Calculated properties

Fe3C-type Pd3Si, electrons in the conduction band | r2SCAN+SOC (remark: The undoped crystal's own electrons and holes change the coefficient by 10 μV/K or more up to 10²¹ per cm³ at 300 K, up to 10²¹ at 600 K and up to 10²¹ at 900 K, and the second set's often at heavier doping and lower temperature too. Those values, of which some even have their sign reversed, hang on the overlap, and on giving electrons and holes the same relaxation time) | highest power factor normalised by the relaxation time at 300 K 0.72 ×10¹⁰ W/(m K² s) | highest power factor normalised by the relaxation time at 600 K 0.54 ×10¹⁰ W/(m K² s) | highest power factor normalised by the relaxation time at 900 K 0.60 ×10¹⁰ W/(m K² s)